r²SCAN with spin–orbit coupling + Boltzmann transport with a constant mean free path predicts that tetragonal Cu<sub>4</sub>RbS<sub>3</sub> (No. 123) (structure optimized with r2SCAN) (remark: not checked against measurements) has a transverse ordinary magnetoresistance Δρ/ρ<sub>0</sub> (three-axis mean, B × mean free path = 100 T·nm) of 0.60 %, a transverse ordinary magnetoresistance Δρ/ρ<sub>0</sub> (three-axis mean, B × mean free path = 1000 T·nm) of 24 %, a relative resistivity change from orbital motion in a longitudinal magnetic field, averaged over three axes at Bℓ = 100 T nm of 0.10 % and a relative resistivity change from orbital motion in a longitudinal magnetic field, averaged over three axes at Bℓ = 1000 T nm of 1.8 %.
transition-state theory on optB88-vdW//r²SCAN+rVV10 (no better than guessing on published processes) predicts that the initial uptake of dicarbonyl(methylcyclopentadienyl)(nitrosyl)molybdenum with no inhibitor on bare Ru(0001) versus amorphous SiO2 with 4.1 OH per nm² (precursor at 10 Pa) (remark: r2SCAN+rVV10 missed its lab check on sticking probabilities; first steps on ideal surfaces, not a film's selectivity; one patch of a glass that a learned potential made; the slab has a lower form; this approach missed its lab check on selectivity; uptake on Ru(0001) may be too high) has a decadic logarithm of the uptake rate ratio r(Ru(0001))/r(SiO<sub>2</sub>) at 250 °C of 9.9 and a decadic logarithm of the uptake rate ratio r(Ru(0001))/r(SiO<sub>2</sub>) at 350 °C of 9.1.
LAK on r²SCAN geometries predicts that an O atom (bonded to 2 Ga and 1 Zn; 3.06 Å from the defect) at interstitial H (charge +1; as a hydroxyl; nearest metals Ga at 2.5 Å, In at 2.7 Å, Zn at 2.7 Å, In at 2.9 Å and Ga at 2.9 Å) in amorphous mixed oxide of indium, gallium and zinc in the atomic proportions 1:2:1 (remark: such values missed their lab check; a learned potential made the glass) has a ¹⁷O quadrupolar coupling constant C_Q of 4.93 MHz.
ωB97X-D3(BJ) gives gaseous Mo(NH2NH)F5 a total dipole moment of 6.46 D.
r²SCAN on r²SCAN+rVV10 geometries predicts that a surface N atom (bonded to H and Si, and to Ru of the adsorbate; accepting an H bond from N; 0.1 Å above the adsorbate-free surface's top heavy atom) beside the adsorbed product of the step N-H* + RuCp2 → N-Ru(C5H5)* + CpH on (0001) face of beta-Si<sub>3</sub>N<sub>4</sub> bearing 6.0 NH<sub>2</sub> and 6.0 NH species per square nanometre (0.67 nm⁻² coverage) (remark: the product may have lower forms) has a Bader effective charge of nitrogen in the ground state of -1.60 e and a Bader atomic charge q(N) in the core-hole final state, hole charge counted of -1.40 e.
HSE06 on r²SCAN geometries predicts that an H atom (neighbours Zn at 1.61 Å (which has 3 O), Zn at 1.72 Å (3 O); nearest O at 2.63 and 2.67 Å) at interstitial H (charge -1; as H on metal; nearest metals Zn at 1.6 Å, Zn at 1.7 Å, Ga at 3.0 Å, In at 3.1 Å and Zn at 3.1 Å) in amorphous InGaZnO4 of low density (5.24 g/cm³) (remark: such values missed their lab check, which had only other elements; a learned potential made the glass; usually not the lowest form at this charge; includes a lasting rearrangement of the glass) has a C_Q(²H) of 0.061 MHz and an EFG tensor asymmetry of 0.56.
ωB97M-V//ωB97X-D3(BJ) gives the gas-phase reaction NH3 + SiF(OSiH3)3 → HF + Si(NH2)(OSiH3)3 (second reactant: a molecular model of a fluoride; surface modeled: silica) (remark: not checked against measurements) an enthalpy change of the reaction at 298 K of 81.4 kJ/mol, a ΔG<sub>r</sub> at 1 bar and 100 °C of 79.1 kJ/mol, a ΔG<sub>r</sub> at 1 bar and 200 °C of 78.2 kJ/mol, a ΔG<sub>r</sub> at 1 bar and 300 °C of 77.1 kJ/mol and a ΔG<sub>r</sub> at 1 bar and 400 °C of 75.8 kJ/mol.
BEEF-vdW on rev-vdW-DF2 geometries predicts that an ordered monolayer of the carboxylic acid C12H24O2 (R-COOH → RCOO* + ½ H2, R = undecyl) on bare (0001)-oriented cobalt surface (surface density 4.76 molecules per nm², 1 in each cell) (remark: not checked against measurements) has a ΔE<sub>rxn</sub> per molecule (vs uncoated surface + gas, negative if favourable) of -1.48 eV and a work function of the bare surface of 5.14 eV.